MoCl4(ads) on Mo(321) / optB88-vdW//rev-vdW-DF2 (remark: the same calculation in rev-vdW-DF2 missed its lab check; some starts fell apart, so it may be short-lived) / chemisorption or physisorption energy (negative if bound): -5.90 eV / formation energy, ΔE_form, using solid Mo, HCl gas and H2 gas as references: -6.70 eV
monoclinic ZrO2 in P21/c, no. 14, Si–C defect pair (Si_Zr–C_O), charge +2, on the O site with 3 Zr at 2.05 to 2.16 Å, atom: C with 2 O at 1.43 to 1.47 Å, 1 Si at 1.85 Å and 1 Zr at 2.44 Å, part of the defect / r2SCAN ΔSCF (remark: such values missed their lab check; less sure, as charge may have moved towards the hole) / C 1s core-level shift with respect to the carbon interstitial in the +4 charge state: -6.41 eV / core-hole screening contribution to the C 1s binding-energy shift with respect to the carbon interstitial with charge +4: -0.92 eV
H atom transfer from adsorbed CH4 to the Si-terminated NbSi2(10-12) surface, leaving CH3* / r2SCAN+rVV10//rev-vdW-DF2 (remark: the same calculation in rev-vdW-DF2 missed its lab check; the surface itself rearranges) / activation energy from the adsorbed reactant: 0.99 eV / ETS − E(gas-phase reactant): 0.85 eV
H-covered Si(001)-2×1, reaction GeH2(g) + H* → GeH3* (insertion in a surface bond) at a surface Si atom, 2.36 nm² cell / ωB97M-V//r2SCAN+rVV10 with a CCSD(T) cluster correction (remark: not checked against measurements) / E_ads of the unreacted molecule (negative = bound): -0.87 eV / E_rxn (product vs. separated reactants): -2.10 eV
the Zr adatom on Si-terminated C49 ZrSi2(021), ideal cut / RPBE + transition-state theory with r2SCAN vibrations (remark: the same calculation in r2SCAN missed its lab check on pure metals' adatoms; a lower path may exist; a lower form of the defect may exist; uses lower magnetic states in which it wasn't relaxed; another, rearranged cut of this plane is lower; this ideal face wouldn't be stable in equilibrium) / lg D_defect (D in cm²/s, 300 °C, ⊥ [100]): -15.9 / log10 of the surface diffusion coefficient for mass transport times layer thickness, δD_s in cm³/s, at 100 °C across [100] for the stoichiometric crystal: -55.4 / log10 of the surface diffusion coefficient for mass transport times layer thickness, δD_s in cm³/s, at 300 °C across [100] for the stoichiometric crystal: -39.3 / log10 of the surface diffusion coefficient for mass transport times layer thickness, δD_s in cm³/s, at 400 °C across [100] for the stoichiometric crystal: -34.8
ZnSe (zinc selenide), B-on-Zn substitution / HSE06 / minimum B–Se interatomic distance in charge state +1: 2.13 Å / magnitude of the B displacement from its lattice site for defect charge +1: 0.02 Å
decomposition of adsorbed SiCl3N(C(CH3)(NCH3))(CH3) to adsorbed N,N'-dimethylacetamidinate and adsorbed SiCl3 over the Co/Si-terminated (100) surface of CoSi, Me-amd: N,N'-dimethylacetamidinate / rev-vdW-DF2 (remark: DFT didn't follow the whole path) / breaking N-Si bond distance at the TS: 1.75 Å / ν_imag of the transition state (magnitude, slab frozen): 110 cm⁻¹ / net adsorbate charge at the transition state from Bader analysis: -0.16 e / ΔZPE‡ (forward): -0.02 eV
amorphous InGaZnO_x (In/Ga/Zn molar ratio 2/2/1), O atom (bonded to 2 Ga and 1 Zn; 3.68 Å from the defect) at interstitial H (charge -1; as H on metal; nearest metals Ga at 1.6 Å, In at 2.5 Å, Zn at 3.3 Å, Zn at 3.3 Å and In at 3.3 Å) / r2SCAN (remark: such values missed their lab check; a learned potential made the glass; usually not the lowest form at this charge) / ¹⁷O C_Q: 5.19 MHz / EFG asymmetry parameter η: 0.66
H2O2-mediated Ga–O bond scission in the Ga2O3 model cluster Ga(OH)2(H2O)-OGa(OH)2(H2O) in water without cleavage of the etchant's O–O bond, explicit solvation by 3 further H2O, 1 mol dm⁻³ etchant, mechanism in which the metal first coordinates the new ligand / ωB97M-V/SMD//B3LYP-D4 (remark: this method missed its lab check; the change with temperature is unreliable; the metal has fewer neighbors than in many solids, so may react far more easily than its film; the metal may hold too few waters; ωB97M-V's barriers on metals are below measured ones; forms with a further bridge, which can be much lower, were left out) / largest free energy barrier at 80 °C measured from the reactants or any preceding minimum: 47.3 kJ mol⁻¹ / decadic logarithm of the Eyring–Polanyi rate per bond in s⁻¹ at 80 °C with etchant at 1 mol dm⁻³: 5.9
180° domain wall on the (100) plane in tetragonal BaTiO3, biaxially strained by -3% in the plane perpendicular to the polarization / r2SCAN+rVV10 / Ti mean bond length (domain interior): 1.913 Å / Ba mean bond length (domain interior): 2.831 Å / Ti mean bond length (domain wall): 1.914 Å / Ba mean bond length (domain wall): 2.830 Å / mean bond length lav of Ba at the top of the barrier to domain-wall motion: 2.829 Å / mean bond length lav of Ti at the top of the barrier to domain-wall motion: 1.995 Å
amorphous ternary oxide containing indium and gallium in a mole ratio of 1 to 5, O atom (bonded to 3 Ga; 3.79 Å from the defect) at interstitial H (charge +1; as a hydroxyl; nearest metals Ga at 2.4 Å, Ga at 2.5 Å, In at 2.5 Å, Ga at 2.8 Å and Ga at 2.9 Å) / r2SCAN (remark: not checked against measurements; a learned potential made the glass; without the cell's charged background, about 0.2 eV higher per unit of positive charge; with the core hole its sign may differ) / initial-state chemical shift of the O 1s binding energy from its mean in the defect-free film: 0.38 eV / ΔEB(O 1s, initial state) with respect to the same site in the defect-free cell: 0.17 eV
α-Al2O3, Se-on-O substitution, charge state q = 0 / r2SCAN + T-matrix (remark: not checked against measurements) / resonance frequency for phonon scattering: 4.1 THz
α-Ga2O3, Zn-on-Ga substitution / DD-RSH-CAM (remark: the host's gap may be too wide; this method missed its lab check) / ε(1+/1−) − Ev: 1.71 eV / Ec − ε(1+/1−): 4.19 eV
thermal ALD of Al3Ta on Al-terminated Al3Ta(110) using TaI5, AlI3 and H2 in sequence, doses: 10 Pa for 2 s then 100 Pa for 10 s then 100 Pa for 10 s, with 5 s purges / a mean-field microkinetic model on r2SCAN+rVV10//rev-vdW-DF2 (worse than guessing on published processes) (remark: this model missed its lab check; growth from the precursor alone may be false; no growth of Al3Ta, with solid Ta3I7 favoured; that may be false, as this functional puts deposition too far uphill) / net Al growth per cycle at 200 °C: 0.00 atoms/nm² / net Ta growth per cycle at 200 °C: 0.00 atoms/nm² / net Al growth per cycle at 300 °C: 0.00 atoms/nm² / net Ta growth per cycle at 300 °C: 0.00 atoms/nm²
tetragonal (P42/nmc) HfO2 with Al on 6.25% of the cation sites, Y on 6.25% of the cation sites and compensating vacancies on 3.12% of the O sites, stress-free, one quasi-random Hf28Al2Y2O62 cell / r2SCAN+rVV10 (remark: the tetragonal cell is distorted, and is tetragonal only on average) / cell volume per cation: 33.10 Å3
amorphous-phase CaMgSi2O6, reaction Mg-O + H2O → Mg-OH + H-O of one molecule with one Mg-O bond, at one 1.97 Å bond picked as typical, with the attacked Mg bonded to 6 O, and the leaving O to 1 Si, 1 Mg and 1 Ca at angles of 101° and 129° to the bond, at the transition state / r2SCAN+rVV10 (remark: a learned potential made the glass; other bonds change too; the attacked bond doesn't fully break) / net Bader charge of the magnesium atom under attack: 1.69 e / Bader effective charge of the departing O atom: -1.50 e / Bader charge of the molecule-derived O: -1.43 e / net atomic charge of the transferred H from Bader analysis: 0.65 e
CF4(ads) on Ru(0001) / detailed balance with unit sticking on rev-vdW-DF2 (remark: this method missed its lab check on binding energies) / log₁₀ of the desorption rate coefficient in s⁻¹ at 200 °C: 13.5 / log₁₀ of the desorption rate coefficient in s⁻¹ at 300 °C: 13.6 / log₁₀ of the desorption rate coefficient in s⁻¹ at 400 °C: 13.6
clean (001) surface of silicon with 2×1 periodicity, reaction Sn (second layer) + Si (top layer) → Sn (top layer) + Si (second layer) (direct exchange between the top two layers; the two bonded atoms swap places directly, with no adatom or vacancy to help), cell cross-section 2.36 nm² parallel to the surface / HSE06-D3(BJ)//r2SCAN+rVV10 (remark: not checked against measurements; a bare dimer is flat rather than buckled in some state; its electronic state is in doubt) / activation energy Ea: 1.17 eV / reverse barrier height Eb,rev: 1.57 eV
electron-induced cleavage of a free IrF(CO)2 molecule into neutral IrF(CO), the CO⁺ fragment ion and 2 outgoing electrons / r2SCAN-D4//ωB97X-D3(BJ) (remark: not checked against measurements; includes a large, rough spin-orbit shift) / thermochemical threshold Eth(0 K): 16.74 eV
4H-SiC in P63mc, interstitial B, net spin 1 μB at charge 0 and 0 μB at charge -1 / r2SCAN (remark: one charge is never the lowest (negative U); such energies were too low in their lab check) / vertical optical transition energy for electron ionization at q = -1: 1.35 eV / vertical emission energy for radiative hole capture at charge state -1: 1.25 eV
InGaZnO4 with an amorphous structure, O atom (bonded to 2 Ga and 1 Zn at 1.82 to 1.94 Å), non-defective cell, melt-quench realization 7 / r2SCAN with semicore states (remark: such values missed their lab check; a learned potential made the glass) / ¹⁷O C_Q: 3.77 MHz
amorphous In-Ga-Zn oxide (In:Ga:Zn = 1:3:6), O atom (bonded to 4 Zn; 3.16 Å from the defect) at an O vacancy (charge 0; the missing O was bonded to 1 Ga and 3 Zn; nearest metals Ga at 1.6 Å, Zn at 1.6 Å, Zn at 1.9 Å, Zn at 2.5 Å and Zn at 3.3 Å) / LAK on r2SCAN geometries (remark: such values missed their lab check; a learned potential made the glass) / ¹⁷O C_Q: 2.21 MHz
H atom loss from gas-phase V(O)H3⁻ to give V(O)H2⁻ / ωB97M-V//ωB97X-D3(BJ) (remark: not checked against measurements; unsure, as CCSD(T) disagrees) / D(0 K): 2.42 eV
gas-phase dissociative electron attachment e⁻ + EtCpH → C5H5 (SMILES [C]1=CC=CC1) + C2H5⁻, parent molecule: 1-ethylcyclopentadiene / r2SCAN-D4//ωB97X-D3(BJ) (remark: not checked against measurements) / thermochemical threshold Eth(0 K): 4.60 eV